Calculated properties

Compound, Symmetry, System, Method, Result
CsC, Pnma, "P_C center (6-fold site), substitution level 1/16", r²SCAN, substitution energy 0.46 eV
CaAg2Sn, Pmmn, -, v2-sregTM, calculated band gap 0.00 eV
La3Pt4Ge2, C2/m, "(001) surface, 16.5 Å film", GGA-PBEsol, surface energy 0.95 J/m²
SrAu10Zn2, P-1, "Zn_i^{0} center, 26-site supercell, all Δμ = 0 relative to the elemental phases", r²SCAN, defect formation energy 0.61 eV
Rh6SnSb, Fm-3m, "As_Sn center, substitution level 1/4", r²SCAN, lattice constant a 7.827 Å; mean distance from the doped site to its 12 nearest neighbours 2.734 Å; change in volume per atom -0.889 %
Ba2CaAu, R3m, "v_Ba^{0} center (12-fold site), 28 atoms per supercell", GGA-PBEsol, density of states within about 0.4 eV of the Fermi level 1.090 states/eV per atom
KNaEuNbO5, P4/nmm, "(100)-oriented surface, 8.5 Å thick film", HSEsol, net moment 0.67 μB per atom
ordered PbSe0.5S0.5, P4/mmm, biaxially strained by +0.75% in the (001) plane, GGA-PBEsol, lattice constant a 4.281 Å; lattice constant c 5.994 Å